Simulation summary

| crystal | case | functional | remark | result |
|---|---|---|---|---|
| gas-phase reaction AsH2(tBu) + H2O → AsH(tBu)(OH) + H2 | - | CCSD(T)//PBE0-D3(BJ) | not checked against measurements | reaction enthalpy at 298 K 28.9 kJ/mol |
| vapor-phase ligand metathesis of Al(CH3)3 with BH3 giving AlH(CH3)2 and BH2CH3 | - | r2SCAN-D4//ωB97X-D3(BJ) | not checked against measurements | reaction enthalpy at 298 K -13.8 kJ/mol |
| gas-phase reaction Al(N(CH3)2)F2 → Al(CH3N)F2 + CH3 | - | optB88-vdW//PBE0-D3(BJ) | not checked against measurements | reaction enthalpy at 298 K 359.3 kJ/mol |
| the gas-phase reaction P(OEt)3 + NH3 → P(NH2)(OEt)2 + EtOH | - | CCSD(T)//PBE0-D3(BJ) | not checked against measurements | reaction enthalpy at 298 K 41.5 kJ/mol |
| gas-phase reaction SiH2Br2 + HF → SiHFBr2 + H2 | - | r2SCAN-D4//PBE0-D3(BJ) | - | reaction enthalpy at 298 K -132.5 kJ/mol |
| gas-phase reaction Al(iPr-amd)(CH3)2 → Al(CH3)2 + iPr-amd | iPr-amd: N,N'-diisopropylacetamidinate | optB88-vdW//PBE0-D3(BJ) | not checked against measurements | reaction enthalpy at 298 K 479.1 kJ/mol |
| gas-phase reaction WOCl2 → WCl2 + O | - | r2SCAN+rVV10//PBE0-D3(BJ) | not checked against measurements; a ground state's spin is unsure | reaction enthalpy at 298 K 750.4 kJ/mol |
| NiH(tmeda)Cl + AlH2Cl product channel of the gas-phase Ni(tmeda)Cl2 + AlH3 reaction | tmeda: tetramethylethylenediamine | r2SCAN-D4//ωB97X-D3(BJ) | not checked against measurements; a ground state's spin is unsure | reaction enthalpy at 298 K 0.1 kJ/mol |
| the gas-phase reaction Sn(OEt)4 → Sn(OH)(OEt)3 + C2H4 | - | ωB97M-V//PBE0-D3(BJ) | not checked against measurements | reaction enthalpy at 298 K 57.6 kJ/mol; Gibbs energy of reaction at 298 K and 1 bar 5 kJ/mol; Gibbs energy of reaction at 500 K and 1 bar -33 kJ/mol; Gibbs energy of reaction at 700 K and 1 bar -71 kJ/mol |
| the gas-phase reaction InH2(iBu) → InH3 + Me2C=CH2 | - | ωB97M-V//PBE0-D3(BJ) | not checked against measurements | reaction enthalpy at 298 K 82.9 kJ/mol; Gibbs energy of reaction at 298 K and 1 bar 40 kJ/mol; Gibbs energy of reaction at 500 K and 1 bar 10 kJ/mol; Gibbs energy of reaction at 700 K and 1 bar -20 kJ/mol |
| gas-phase reaction InEt2(hmds) + NH3 → InEt(NH2)(hmds) + C2H6 | hmds: bis(trimethylsilyl)amido | ωB97M-V//PBE0-D3(BJ) | not checked against measurements | reaction enthalpy at 298 K -36.9 kJ/mol; Gibbs energy of reaction at 298 K and 1 bar -39 kJ/mol; Gibbs energy of reaction at 500 K and 1 bar -42 kJ/mol; Gibbs energy of reaction at 700 K and 1 bar -45 kJ/mol |
| gas-phase reaction NbI4 → NbI3 + I | - | rev-vdW-DF2//PBE0-D3(BJ) | not checked against measurements | reaction enthalpy at 298 K 293.6 kJ/mol |
| gas-phase reaction Hf(NEtMe)4 + H2S → Hf(NEtMe)3(SH) + HNEtMe | - | PBE0-D3(BJ) | not checked against measurements | reaction enthalpy at 298 K -47.9 kJ/mol; reaction entropy at 298 K and 1 bar 28 J/(mol K) |
| gas-phase reaction MoHCp(CO)3 → MoHCp(CO)2 + CO | - | optB88-vdW//PBE0-D3(BJ) | the same calculation in ωB97M-V missed its lab check; a ground state's spin is unsure | reaction enthalpy at 298 K 224.5 kJ/mol |
| gas-phase reaction RuHBr2 → RuBr + HBr | - | PBE0-D3(BJ) | not checked against measurements; spin-orbit coupling is treated only roughly | reaction enthalpy at 298 K 214.2 kJ/mol; reaction entropy at 298 K and 1 bar 122 J/(mol K) |
| gas-phase reaction Si(CH3)3(OCH(CH2N(CH3)2)(CH3)) → CH3N(CH3)CH2C(CH3)O + SiH(CH3)3 | - | r2SCAN-D4//PBE0-D3(BJ) | not checked against measurements | reaction enthalpy at 298 K 158.6 kJ/mol |
| gas-phase reaction Al(iPr-amd)(CH3)2 → Al(CH3CH(CH3)NC(CH2)NCH(CH3)CH3)(CH3) + CH4 | iPr-amd: N,N'-diisopropylacetamidinate | RPBE//PBE0-D3(BJ) | not checked against measurements | reaction enthalpy at 298 K 114.0 kJ/mol |
| the gas-phase ligand exchange B(CH3)3 + BH3 → BH(CH3)2 + BH2CH3 | - | PW6B95-D3(BJ)//ωB97X-D3(BJ) | not checked against measurements | reaction enthalpy at 298 K -6.6 kJ/mol |
| gas-phase reaction Lu(OEt)3 → Lu(OH)(OEt)2 + C2H4 | - | CCSD(T)//PBE0-D3(BJ) | not checked against measurements | reaction enthalpy at 298 K 53.6 kJ/mol |
| gas-phase reaction Al(CH3CH(CH2)CH3)2Cl → Al(CH3CH(CH2)CH3)(CH3)Cl + CH3CHCH2 | - | CCSD(T)//PBE0-D3(BJ) | not checked against measurements | reaction enthalpy at 298 K 77.7 kJ/mol |
| vapor-phase ligand metathesis of Zn(CH3)2 with AlH3 giving ZnH(CH3) and AlH2(CH3) | - | ωB97M-V//ωB97X-D3(BJ) | not checked against measurements | reaction enthalpy at 298 K -18.4 kJ/mol; Gibbs energy of reaction at 100 °C and 1 bar -23.5 kJ/mol; Gibbs energy of reaction at 200 °C and 1 bar -25.1 kJ/mol; Gibbs energy of reaction at 300 °C and 1 bar -26.7 kJ/mol; Gibbs energy of reaction at 400 °C and 1 bar -28.3 kJ/mol |
| gas-phase reaction SiH2Cl2 + NH3 → SiH2Cl(NH2) + HCl | - | ωB97M(2)//PBE0-D3(BJ) | - | reaction enthalpy at 298 K 26.0 kJ/mol |
| gas-phase reaction Si(CH3)3(N(CH3)2) + B(OH)(OSiH3)2 → Si(CH3)3(OB(OSiH3)2) + HN(CH3)2 | second reactant: a molecular model of boron's hydroxyl; surface modeled: silica | r2SCAN-D4//ωB97X-D3(BJ) | not checked against measurements | reaction enthalpy at 298 K -62.4 kJ/mol |
| gas-phase reaction CH2CHNH2 → CH2CH + NH2 | - | CCSD(T)//PBE0-D3(BJ) | not checked against measurements | reaction enthalpy at 298 K 421.5 kJ/mol |